{"formula": "hexagonal MoW₂TaSe₈", "sg": "P6̄m2", "xc": "GFN1-xTB (tight binding)", "density of states within about 0.4 eV of the Fermi level [states/eV per atom]": 0.301}
{"formula": "monoclinic Cu₃LaP₂", "sg": "C2/m", "xc": "SOGGA", "density of states within about 0.4 eV of the Fermi level [states/eV per atom]": 0.253}
{"formula": "hexagonal Al₃Ir", "sg": "P6₃/mmc", "case": "lithium substituting for iridium, 25% Li", "xc": "r²SCAN", "density of states within about 0.4 eV of the Fermi level [states/eV per atom]": 0.249}
{"formula": "cubic In₂Au", "sg": "Fm3̄m", "case": "lutetium substituting for indium, 1 in 16", "xc": "HISS", "density of states within about 0.4 eV of the Fermi level [states/eV per atom]": 0.277}
{"formula": "Ba3Sr3Ca", "sg": "P63/m", "xc": "SOGGA11", "density of states within about 0.4 eV of the Fermi level [states/eV per atom]": 1.633}
{"formula": "SrAu2Ge2", "sg": "Cmme", "case": "As substituting for Ge (4-fold site), 1 in 12", "xc": "r²SCAN", "density of states within about 0.4 eV of the Fermi level [states/eV per atom]": 0.377}
{"formula": "tetragonal ordered YIr₂Ge₁.₅Si₀.₅", "sg": "P4̄m2", "xc": "HSE", "density of states within about 0.4 eV of the Fermi level [states/eV per atom]": 0.382}
{"formula": "Ni7GeSb2P2", "sg": "I4/mmm", "xc": "r²SCAN", "density of states within about 0.4 eV of the Fermi level [states/eV per atom]": 0.419}